First-principles data

r2SCAN predicts that sulfur at the nitrogen position (site 1 of 4) in monoclinic Mg2GeSiN4 (#7) (6.25% S substitution) has a calculated widest gap near the Fermi level of 3.646 eV and a calculated gap between filled and empty levels of 0.000 eV.